First-principles data

| crystal | symmetry | system | method | remark | heat of formation [eV atom⁻¹] |
|---|---|---|---|---|---|
| Zr3Ni4As2Sb2 | I-42m | - | HSE06 | - | -0.83 |
| MnRh6Al5 | Cmmm | - | LDA | doubtful: it includes the strain energy of another functional's geometry | -0.95 |
| SrAlSiH | P3m1 | - | HSE06 | - | -0.49 |
| LuAlHF5 | I4mm | - | r2SCAN+D4 | doubtful: it includes the strain energy of another functional's geometry | -3.47 |
| Rh12TiAl3 | Fmm2 | - | r2SCAN | - | -0.51 |
| Ag3CuAl3 | I4mm | - | HSE06 | doubtful: it includes the strain energy of another functional's geometry | -0.04 |
| ordered Mg0.75Zn0.125Hg0.125Se0.75Te0.25 | Cm | - | r2SCAN | - | -1.15 |
| Sc3CAs | Cmcm | - | SOGGA | doubtful: it includes the strain energy of another functional's geometry | -0.89 |
| Sr3PbTe4 | P4/mmm | - | HSE06 | - | -1.58 |
| Hf2RuRh | Fm-3m | - | BEEF-vdW | doubtful: it includes the strain energy of another functional's geometry | -0.81 |
| Pt2ZnGa2 | P-3m1 | - | rVV10 | - | -0.52 |
| YAgZrS4 | Imma | - | PET-OMat-S (machine-learned potential) | - | -1.46 |
| Mg4AgGa5 | P4/mmm | - | LDA | doubtful: it includes the strain energy of another functional's geometry | -0.12 |
| Y3Rh2AgIn3 | P-62m | - | HSE06 | - | -0.78 |
| Fe6Mn2Co | R-3 | - | vdW-DF2 | doubtful: it includes the strain energy of another functional's geometry | 0.17 |
| Ta3WSe8 | Cm | free-standing 2D crystal, 1 ML | r2SCAN | doubtful: it includes the strain energy of another functional's geometry | -0.82 |